2H-MoTe2 (P63/mmc), Er on Mo's site; r²SCAN+rVV10; Bader charge of the Er atom (defect charge 0) 1.53 e; Bader charge of the Er atom (defect charge -1) 1.52 e; Bader charge of the Er atom (defect charge -2) 1.49 e; Bader charge of the Er atom (defect charge -3) 1.47 e